Calculated properties

With r2SCAN, we obtain for an O atom (bonded to 2 In and 1 Zn; 2.90 Å from the defect) at interstitial H (charge -1; as a hydroxyl; nearest metals In at 2.5 Å, Zn at 2.6 Å, In at 2.6 Å, Ga at 2.8 Å and Zn at 2.8 Å) in amorphous InGaZnO4 cooled from the melt at 3 K/ps (remark: such values missed their lab check; a learned potential made the glass; it may ionize in a larger cell; metals trap two of the electrons, and in HSE06 such forms are almost never as stable as charge +1) a quadrupole coupling C_Q of ¹⁷O of 4.47 MHz and a field-gradient asymmetry η of 0.57.